Calculated properties

Al(N(CH3)2) adsorbed on Al/Rh-terminated RhAl(110) precovered with 15.8 Al per nm², slab cell with a surface area of 1.01 nm² / rev-vdW-DF2 (remark: this method missed its lab check on clean surfaces; the surface itself rearranges) / E_f (vs. Al(s), CH4(g), NH3(g), H2(g)): 0.97 eV / shift in adsorption energy vs. the clean surface (positive if weaker): 1.03 eV
vacancy on the Ga site near the interface of SiO2 and GaN (1-100), 4.3 Å into the GaN from interface 2, at a site bonded to 4 N, Fermi level at the VBM of GaN, against α-Ga / HISS (remark: one site in one model; a hybrid's energy for a metal is a doubtful reference; not checked against measurements) / defect formation energy in charge state 0: 7.89 eV / defect formation energy in charge state -1: 9.68 eV / defect formation energy in charge state -2: 12.02 eV / defect formation energy in charge state -3: 14.91 eV
amorphous gallium zinc oxide (Ga:Zn = 1:2 in atomic ratio) with interstitial oxygen, where the defect of charge 0 is a peroxide species, first O coordinated to Ga at 1.86 Å and Zn at 2.09 Å, second to Zn at 1.91 and 2.12 Å, EF at the bottom of the conduction band, with respect to 1/2 O2 / HISS (remark: a learned potential made the glass; not checked against measurements, and a related check on crystals missed; a single hole may be bound too weakly; one site in one model; includes a lasting rearrangement of the glass; a lower form of another sort isn't counted) / formation energy in charge state -1: -0.17 eV
CCH2CHCC adsorbed on the Ir(100) surface / RPBE//rev-vdW-DF2 (remark: the same calculation in rev-vdW-DF2 missed its lab check) / formation energy relative to CH4(g) and H2(g): 6.12 eV
HCOO on Cp-precovered Ru(10-15) (1.8 Cp/nm²), slab cell with a surface area of 1.69 nm² / RPBE//rev-vdW-DF2 (remark: the same calculation in rev-vdW-DF2 missed its lab check on clean surfaces) / formation energy E_f with respect to gaseous H2O, CH4 and H2: 0.78 eV
an O vacancy near the interface of monoclinic ZrO2(001) on amorphous SiO2, 6.2 Å into the amorphous SiO2 from interface 2, at a site bonded to 2 Si, Fermi level at the VBM of monoclinic ZrO2, against O2 molecules / r²SCAN (remark: one site in one model; includes a wider rearrangement of the stack; not converged with the cell's size; not checked against measurements) / defect formation energy in charge state +2: 1.73 eV
CH2C(O)CCHCHC adsorbed on the Pt(111) surface / optB88-vdW//rev-vdW-DF2 (remark: the same calculation in rev-vdW-DF2 missed its lab check) / formation energy E_f with respect to gaseous CH4, H2O and H2: 6.96 eV
CH3C(C)NC(CH2)NC(CH2)CH2 adsorbed on Al/Cu-terminated η2-CuAl(001) (axes b < c < a) / optB88-vdW//rev-vdW-DF2 (remark: the same calculation in rev-vdW-DF2 missed its lab check) / formation energy E_f with respect to gaseous CH4, NH3 and H2: 8.31 eV
CH2CNCH adsorbed on the Co/Si-terminated CoSi2(110) surface / optB88-vdW//rev-vdW-DF2 (remark: the same calculation in rev-vdW-DF2 missed its lab check) / formation energy E_f with respect to gaseous CH4, NH3 and H2: 3.74 eV
SiH3 adsorbed on silicon-terminated PtSi(011) (lattice axes b < a < c) with a precoverage of 15.8 Si per nm², slab cell with a surface area of 1.58 nm² / r2SCAN+rVV10//rev-vdW-DF2 (remark: the same calculation in rev-vdW-DF2 missed its lab check on clean surfaces; the surface itself rearranges; the layer rearranges into a lower form than its reference; the search may have missed a lower arrangement of the layer) / formation energy relative to SiH4(g) and H2(g): -0.84 eV / shift in adsorption energy vs. the clean surface (positive if weaker): 0.20 eV
SiH2Cl adsorbed on a silicon-terminated C54 TiSi2(111) surface already carrying 1.7 C6H6 per square nanometer, slab cell with a surface area of 1.82 nm² / optB88-vdW//rev-vdW-DF2 (remark: the same calculation in rev-vdW-DF2 missed its lab check on clean surfaces) / formation energy E_f with respect to gaseous SiH4, HCl and H2: -1.58 eV
interstitial O near the interface of SiO2 on the polar faces of 4H-SiC, 2.2 Å into the 4H-SiC from interface 2, the C face, (000-1), of 4H-SiC against SiO2, bonded to 3 Si at charge +2, bonded to 1 C + 2 Si at charge -2, Fermi level at the VBM of 4H-SiC, against O2 molecules / r²SCAN (remark: one site in one model; involves a charge that breaks a bond of the interface's own; not checked against measurements) / defect formation energy in charge state -1: 1.98 eV / defect formation energy in charge state -2: 4.56 eV
CH2CN adsorbed on the Al/Ru-terminated RuAl(110) surface / r2SCAN+rVV10//rev-vdW-DF2 (remark: the same calculation in rev-vdW-DF2 missed its lab check; the slab's lower magnetic state isn't used) / formation energy E_f with respect to gaseous CH4, NH3 and H2: 2.52 eV
COOH adspecies on the Al termination of NiAl(100) / optB88-vdW//rev-vdW-DF2 (remark: the same calculation in rev-vdW-DF2 missed its lab check) / formation energy E_f with respect to gaseous H2O, CH4 and H2: 0.21 eV
interstitial hydrogen close to the interface of m-HfO2(001) with amorphous SiO2, 0.2 Å into the amorphous SiO2 from interface 2, bonded to 1 O at charge +2, bonded to 1 Hf + 1 Si at charge -1, Fermi level at the VBM of monoclinic HfO2, against H2 molecules / HISS (remark: one site in one model; includes a wider rearrangement of the stack; its rebonding leaves an atom further out short of a bond; the H stays a proton, with its electrons on the stack's own atoms; not checked against measurements) / defect formation energy in charge state 0: 1.80 eV
gallium on the arsenic site near the interface of Al2O3 on cation-terminated In0.5Ga0.5As(001), 4.7 Å into the In0.5Ga0.5As from interface 2, the lower cation-terminated (001) face of In0.5Ga0.5As against Al2O3, at a site bonded to 2 Ga + 2 In, Fermi level at the VBM of In0.5Ga0.5As, against α-Ga and grey As / HISS (remark: one site in one model; not converged with the cell's size; a hybrid's energy for a metal is a doubtful reference; not checked against measurements) / defect formation energy in charge state +2: 2.47 eV / defect formation energy in charge state 0: 2.40 eV
interstitial O in a non-crystalline In-Ga-Zn mixed oxide (In:Ga:Zn = 2:1:2 by moles of metal), site hosting a peroxide (O₂²⁻) unit at defect charge 0, one O lying 1.94 and 1.95 Å from two Zn, the other 1.90 Å from Ga and 2.10 Å from Zn, electron chemical potential at the CBM, ½O2 reference state / DD-PBE0 (remark: a learned potential made the glass; not checked against measurements, and a related check on crystals missed; one site in one model; includes a lasting rearrangement of the glass) / formation energy in charge state -2: -1.42 eV
atom of hydrogen bound to the silicon-terminated (111) face of NiSi2 already covered with 5.2 CH2CHCH2 units per square nanometer, slab cell with a surface area of 1.15 nm² / rev-vdW-DF2 (remark: this method missed its lab check on clean surfaces; the surface itself rearranges; the layer has a lower arrangement that the search missed; the search may have missed a lower arrangement of the layer) / formation energy relative to H2(g): -0.61 eV / shift in adsorption energy vs. the clean surface (positive if weaker): -0.32 eV
SiHCl2 adsorbed on Ru/Si-terminated CsCl-type RuSi(110) precovered with 6.2 CO per nm², 0.97 nm² cell / RPBE//rev-vdW-DF2 (remark: the same calculation in rev-vdW-DF2 missed its lab check on clean surfaces) / formation energy E_f with respect to gaseous HCl, SiH4 and H2: -1.38 eV / shift in adsorption energy vs. the clean surface (positive if weaker): 0.78 eV
cyclo[C(CH3)CH2CH2CHCH] adsorbed on Hf/N-terminated HfN(100) / rev-vdW-DF2 (remark: this method missed its lab check) / formation energy relative to CH4(g) and H2(g): 4.39 eV
CH2 adsorbed on Rh(211) precovered with 7.5 CH3 per nm², 1.07 nm² cell / optB88-vdW//rev-vdW-DF2 (remark: the same calculation in rev-vdW-DF2 missed its lab check on clean surfaces; an adsorbed state may be short-lived) / formation energy relative to CH4(g) and H2(g): 1.28 eV / shift in adsorption energy vs. the clean surface (positive if weaker): 0.76 eV
CH2CH2OH adsorbed on Mo(110) already carrying 1.8 CH2CHCHCH2 adsorbates per square nanometre, slab cell with a surface area of 1.12 nm² / r2SCAN+rVV10//rev-vdW-DF2 (remark: the same calculation in rev-vdW-DF2 missed its lab check on clean surfaces; the layer has a lower arrangement that the search missed) / formation energy E_f with respect to gaseous CH4, H2O and H2: 1.12 eV / shift in adsorption energy vs. the clean surface (positive if weaker): 0.21 eV
Si vacancy near the interface of HfO2/SiO2 on Si (110), 4.4 Å into the Si from interface 4, the lower (110) face of Si against SiO2, at a site bonded to 4 Si, Fermi level at the VBM of Si, against Si / HSE (remark: one site in one model; a nearby site is lower; a lower state of another sort isn't counted; a broken-symmetry spin state; not checked against measurements) / defect formation energy in charge state 0: 3.92 eV
oxygen vacancy close to the interface between amorphous SiO2 and (-201) β-Ga2O3, 1.7 Å into the β-Ga2O3 from interface 2, at a site bonded to 3 Ga, Fermi level at the VBM of β-Ga2O3, against O2 molecules / r²SCAN (remark: one site in one model; a nearby site is lower; a lower state of another sort isn't counted; not converged with the cell's size; not checked against measurements) / defect formation energy in charge state +2: -0.05 eV
nitrogen vacancy near the interface of (1-100)-oriented GaN with Si3N4, 3.4 Å into the GaN from interface 2, at a site bonded to 4 Ga, Fermi level at the VBM of GaN, against N2 molecules / r²SCAN (remark: one site in one model; not checked against measurements) / defect formation energy in charge state +1: 1.90 eV / defect formation energy in charge state 0: 4.09 eV / defect formation energy in charge state -1: 6.48 eV
SiH2CH3 adsorbed at 2.9 PF3 nm⁻² precoverage on the Ni-terminated δ-Ni2Si(100) surface (axes b<a<c), slab cell with a surface area of 1.05 nm² / r2SCAN+rVV10//rev-vdW-DF2 (remark: the same calculation in rev-vdW-DF2 missed its lab check on clean surfaces; the layer rearranges into a higher form than its reference, and a lower one may exist) / formation energy E_f with respect to gaseous CH4, SiH4 and H2: -1.74 eV / shift in adsorption energy vs. the clean surface (positive if weaker): 0.31 eV
CH2NCHCH adsorbed on Al-terminated Ni2Al3(10-11) / r2SCAN+rVV10//rev-vdW-DF2 (remark: the same calculation in rev-vdW-DF2 missed its lab check) / formation energy E_f with respect to gaseous CH4, NH3 and H2: 2.95 eV
an interstitial O2 molecule in amorphous In-Ga-Zn oxide (In:Ga:Zn = 2:1:3), mean over sites beside voids, Fermi level at the conduction band minimum, against O2 gas / HISS (remark: a learned potential made the glass; not checked against measurements, and a related check on crystals missed; without dispersion) / formation energy in charge state -1: 0.35 eV
interstitial H in a non-crystalline In-Ga-Mg mixed oxide (In:Ga:Mg = 1:1:1 by moles of metal), averaged across sites, EF at the CBM, relative to half the H2 energy / DD-PBE0 (remark: a learned potential made the glass; not checked against measurements; some of its traps are shallow in r2SCAN, and may ionise in a larger cell) / formation energy in charge state -1: -0.14 eV
carbon adatom on Si-terminated TaSi2(10-12) bearing 15.7 preadsorbed Si atoms per square nanometre, slab cell with a surface area of 1.53 nm² / r2SCAN+rVV10//rev-vdW-DF2 (remark: the same calculation in rev-vdW-DF2 missed its lab check on clean surfaces; the surface itself rearranges; the layer rearranges into a lower form than its reference; an adsorbed state may be short-lived; the layer has a lower arrangement that the search missed; the layer is metastable) / formation energy relative to CH4(g) and H2(g): 1.95 eV
Ga vacancy near the interface of SiO2 on the polar faces of Al0.25Ga0.75N, 1.2 Å into the Al0.25Ga0.75N from interface 2, the N face, (000-1), of Al0.25Ga0.75N against SiO2, at a site bonded to 4 N, Fermi level at the VBM of Al0.25Ga0.75N, against α-Ga / r²SCAN (remark: one site in one model; the defect moves or rebonds away from this site; not checked against measurements) / defect formation energy in charge state -1: 7.22 eV / defect formation energy in charge state -2: 8.65 eV
CH3C(CH2)NCCH3 adsorbed on Al/Cu-terminated θ-CuAl2(101) / rev-vdW-DF2 (remark: this method missed its lab check) / formation energy E_f with respect to gaseous CH4, NH3 and H2: 4.87 eV